{"compound": "Ca1 In1 Mg1", "space_group": "No. 189", "method": "DFT-PBEsol", "D_calc [g/cm^3]": 3.80, "Fermi-level density of states [per eV per atom]": 0.25}
{"compound": "I5 K1 O13", "space_group": "No. 5", "method": "DFT-PBEsol", "theoretical minimum vertical gap between the valence and conduction bands [eV]": 2.80}
{"compound": "In2 Mg1 O8 Pb4", "space_group": "No. 2", "method": "DFT (r2SCAN)", "D_calc [g/cm^3]": 8.13, "E_hull (compound itself excluded from the hull) [meV atom⁻¹]": 140, "E_coh per atom [eV atom⁻¹]": 4.24}
{"compound": "Bi1 Ho1 O6 Pb2", "space_group": "No. 146", "method": "DFT (r2SCAN)", "remark": "4f moments left out", "magnetization M [μB per atom]": 0.00}
{"compound": "B4 Be1 Fe2 Mn2", "space_group": "No. 71", "method": "DFT (r2SCAN)", "D_calc [g/cm^3]": 5.88, "E_coh per atom [eV atom⁻¹]": 5.22, "Fermi-level density of states [per eV per atom]": 0.281}
{"compound": "Cu2 S4 Sb1", "space_group": "No. 164", "method": "DFT (r2SCAN)", "formation energy [eV atom⁻¹]": -0.26}
{"compound": "Br1 Cl1 I1", "space_group": "No. 14", "method": "DFT (r2SCAN)", "principal EFG component V_zz at Cl [10²¹ V/m²]": -22.30, "EFG asymmetry parameter η at Cl": 0.66, "³⁵Cl NQR frequency [MHz]": 23.57, "magnitude of the quadrupole coupling constant (QCC) of ³⁵Cl [MHz]": 44.05}
{"compound": "DyTl", "space_group": "Pm-3m", "method": "PBEsol, quasi-harmonic to first order", "average α_L (PBEsol, 300–1000 K) [10⁻⁶/K]": 17.5, "direction-averaged linear CTE at room temperature from PBEsol [10⁻⁶/K]": 17.0, "PBEsol Grüneisen parameter γ at room temperature": 1.99, "PBEsol thermal pressure coefficient at room temperature [MPa/K]": 3.20}